Calculated properties

r2SCAN with spin–orbit coupling predicts that MoFe4Sr5O15 in No. 12 has an anisotropy constant K of 0.012 MJ/m³ and a magnetic anisotropy energy (MAE) of 0.0057 meV per magnetic atom.
r2SCAN with spin–orbit coupling gives Ni14MnSb in No. 123 an anisotropy constant K of 0.089 MJ/m³, a magnetic anisotropy energy (MAE) of 0.0077 meV per magnetic atom, an anisotropy field of 0.28 T, a magnetic hardness parameter of 0.42 and a theoretical maximum energy product of 114 kJ/m³.
r2SCAN with spin–orbit coupling gives tavorite lithium iron hydroxyphosphate an anisotropy constant K of 0.13 MJ/m³ and a magnetic anisotropy energy (MAE) of 0.069 meV per magnetic atom.
r2SCAN with spin–orbit coupling gives CrMgF5 in No. 14 an anisotropy constant K of 0.042 MJ/m³ and a magnetic anisotropy energy (MAE) of 0.022 meV per magnetic atom.
r2SCAN with spin–orbit coupling gives FeZr6Ge2 in No. 189 an anisotropy constant K of -0.059 MJ/m³ and a magnetic anisotropy energy (MAE) of -0.067 meV per magnetic atom.
r2SCAN with spin–orbit coupling predicts that monoclinic iron germanide has an anisotropy constant K of 0.025 MJ/m³ and a magnetic anisotropy energy (MAE) of 0.0044 meV per magnetic atom.
r2SCAN with spin–orbit coupling predicts that Pt5Co in No. 12 has an anisotropy constant K of 4.56 MJ/m³, a magnetic anisotropy energy (MAE) of 2.5 meV per magnetic atom, an anisotropy field of 24 T, a magnetic hardness parameter of 5.04 and a theoretical maximum energy product of 45 kJ/m³.
r2SCAN with spin–orbit coupling gives CrV3Ti2 in No. 166 an anisotropy constant K of -0.081 MJ/m³ and a magnetic anisotropy energy (MAE) of -0.011 meV per magnetic atom.
r2SCAN with spin–orbit coupling gives PtNiCo2 in No. 51 an anisotropy constant K of 1.92 MJ/m³, a magnetic anisotropy energy (MAE) of 0.19 meV per magnetic atom, an anisotropy field of 4.0 T, a magnetic hardness parameter of 1.28 and a theoretical maximum energy product of 290 kJ/m³.
r2SCAN with spin–orbit coupling predicts that La2FeCo in R3m has an anisotropy constant K of -0.081 MJ/m³ and a magnetic anisotropy energy (MAE) of -0.026 meV per magnetic atom.
r2SCAN with spin–orbit coupling gives FeNa3O3 in No. 9 an anisotropy constant K of 0.034 MJ/m³ and a magnetic anisotropy energy (MAE) of 0.020 meV per magnetic atom.
r2SCAN with spin–orbit coupling predicts that CrPd9Cu2 in P4/mmm has an anisotropy constant K of -0.53 MJ/m³ and a magnetic anisotropy energy (MAE) of -0.57 meV per magnetic atom.
r2SCAN with spin–orbit coupling gives Ba2ThTcO6 in Fm-3m an anisotropy constant K of 0.016 MJ/m³ and a magnetic anisotropy energy (MAE) of 0.016 meV per magnetic atom.
r2SCAN with spin–orbit coupling predicts that PtPd3 in No. 139 has an anisotropy constant K of 1.04 MJ/m³, a magnetic anisotropy energy (MAE) of 0.097 meV per magnetic atom, an anisotropy field of 7.9 T, a magnetic hardness parameter of 3.44 and a theoretical maximum energy product of 22 kJ/m³.
r2SCAN with spin–orbit coupling gives CrLi5Br4Cl4 in No. 65 an anisotropy constant K of 0.077 MJ/m³ and a magnetic anisotropy energy (MAE) of 0.14 meV per magnetic atom.
r2SCAN with spin–orbit coupling predicts that VZnSi2O6 in No. 15 has an anisotropy constant K of 0.038 MJ/m³ and a magnetic anisotropy energy (MAE) of 0.026 meV per magnetic atom.